| crystal | symmetry | case | method | remark | highest Γ-point phonon frequency [1/cm] |
|---|---|---|---|---|---|
| NiCuTe | F-43m, no. 216 | under 5 GPa | DFT-r2SCAN | without LO-TO splitting | 237 |